## TiSnS2Se2 [P3m1], Ga substituting for Sn, 1 in 4
PBE+D3(BJ) results
a-axis length: 3.567 angstrom
c: 11.47 angstrom
avg. dopant–NN distance (6 neighbors): 2.475 angstrom
ΔV/V (per-atom volumes): -4.151 %

## ScVSi₄(110) slab [#22], 6.3 Å film
PBE results
average DOS within approximately ±0.2 eV of the Fermi level: 0.487 states/eV per atom

## Mg₅Zn₂O₇ [#12], aluminum-on-zinc substitution, 1 in 6
PBEsol results
substitution energy: -1.27 eV

## InAl₂PAs₂ [#119]
PBEsol results
polycrystalline shear wave velocity: 2.954 km s⁻¹
Debye temperature from elastic constants: 341.8 K